With BLYP, we obtain for a tungsten-on-vanadium substitution (W_V) (site 1 of 2) in CaV3Sb4 (Fmmm) (substituted fraction x = 1/12) a density of states within about 0.4 eV of the Fermi level of 0.847 states/eV per atom. With HLE16, we obtain for the (10-10) face of Rb2PuCl6 (P-3m1) (12.5 Å thick) a net magnetic moment of 0.44 μB per atom. Calculations on the (100) face of Mg2HgZnS4 (I-42m) (8.5 Å thick) with PET-OMat-S+D3(BJ) (machine-learned potential) yield a surface energy of 1.07 J/m². Calculations on the (111) surface of YbPb3 (Pm-3m) (8.3 Å film) with HISS+SOC yield a work function of 3.77 eV. With DFT-LDA, we obtain for the (100) face of Cs2MgBr4 (I4/mmm) (13.4 Å thick) an electron affinity of 2.36 eV. With DD-RSH-CAM, we obtain for a neutral Cd-on-Mg antisite (site 2 of 2) in Mg2CdZn3S6 (Cm) (24-atom cell) a computed widest gap near the Fermi level of 3.954 eV and a computed gap between filled and empty levels of 3.954 eV. With DFT (PBEsol), we obtain for LaCoGeN (P4/nmm) a formation energy of -0.89 eV per atom. With PET-OMAD-S (machine-learned potential), we obtain for the (100) surface of Sr2Pd2Ga (Fdd2) (7.6 Å film) a surface energy of 0.82 J/m². Calculations on Zn8S6TeSe (Pm) with SevenNet-0 (machine-learned potential) yield a transverse speed of sound in a polycrystal of 2.335 km/s and an elastic Debye temperature of 279.6 K. With DFT (PBEsol), we obtain for a neutral missing barium atom (v_Ba) (14-fold site) in Ba3In3Ga2 (P63/mmc) (32-atom supercell) a density of states within about 0.4 eV of the Fermi level of 0.556 states/eV per atom. With PET-OMat-S (machine-learned potential), we obtain for the (110) surface of Ag2Cu7 (Immm) (8.4 Å film) a surface energy of 1.19 J/m². With r2SCAN meta-GGA, we obtain for Sb substituting for S in Hg4SSe3 (P3m1) (1 in 4) a substitution energy of 1.19 eV. Calculations on the (11-20) face of SrNiH6 (R-3m) (11.6 Å thick) with r2SCAN meta-GGA yield an electron affinity of 3.58 eV. Calculations on a neutral gallium antisite on the platinum site (Ga_Pt) in Zr2PtGa3 (P63/mmc) (36-atom supercell, elemental reference states) with DFT (PBEsol) yield a formation energy of 1.26 eV. Calculations on the (110) face of Ta8Ir (I4/mmm) (6.8 Å thick) with HSE12s (remark: doubtful: it includes the strain energy of another functional's geometry) yield a surface energy of 3.02 J/m². With r²SCAN+SOC, we obtain for the (010) face of LaScC (Pmmn) (9.2 Å thick) (remark: doubtful: it includes the strain energy of another functional's geometry) a surface energy of 0.91 J/m². Calculations on neutral interstitial lithium (Li_i) in NaAgCl6 (P-1) (32-atom supercell, elemental reference states) with HSE06+D3(BJ) (remark: doubtful: it includes the strain energy of another functional's geometry) yield a formation energy of -3.53 eV. Calculations on CsRb3K2As2 (P3m1) with MS1 yield a computed widest gap near the Fermi level of 0.433 eV and a computed gap between filled and empty levels of 0.433 eV. Calculations on a neutral missing oxygen atom (v_O) (next to 1 Al and 1 Mo) in Sr3Al2MoO9 (P-3m1) (45-atom supercell) with DD-r²SCANH yield a computed widest gap near the Fermi level of 1.240 eV, a computed gap between filled and empty levels of 1.149 eV, a net spin moment of the cell of 2 μB and a largest spin moment on one atom of 0.552 μB. With r2SCAN meta-GGA, we obtain for neutral interstitial oxygen (O_i) in Sr3Ni3Ga4 (R3m) (30-atom supercell) a largest shift of a host atom of 0.222 Å. Calculations on As substituting for Sn in Nb6FeSn2 (P31m) (1 in 6) with r2SCAN meta-GGA yield a lattice constant a of 7.385 Å, a lattice constant c of 3.412 Å, a mean distance from the doped site to its 9 nearest neighbours of 2.741 Å and a change in volume per atom of -1.576 %. Calculations on a neutral missing copper atom (v_Cu) in CsCuBr3 (C2221) (40-atom supercell, elemental reference states) with HSE06 hybrid DFT (remark: doubtful: it includes the strain energy of another functional's geometry) yield a formation energy of 0.56 eV. With rev-vdW-DF2, we obtain for a neutral missing arsenic atom (v_As) in Ba2GeNAs (P21/m) (40-atom supercell, elemental reference states) a formation energy of 2.03 eV. With PET-OMat-S (machine-learned potential), we obtain for the (001) face of CaPtGe (P213) (9.6 Å thick) a surface energy of 0.88 J/m².